| formula | case | functional | remark | classical hole capture barrier at charge 0 from the configuration coordinate diagram [eV] | E$_b$ (Marcus), hole capture, q = 0 [eV] |
|---|---|---|---|---|---|
| monoclinic hafnium dioxide | lithium-on-hafnium substitution, net magnetization 2 μB (q = +1), 1 μB (q = 0) | r2SCAN meta-GGA | the same atoms are lower as another defect; one charge would lose its carrier to a band; the host also self-traps holes; from an extrapolated curve; such barriers missed their lab check, and real ones can be far lower | 0.24 | 0.26 |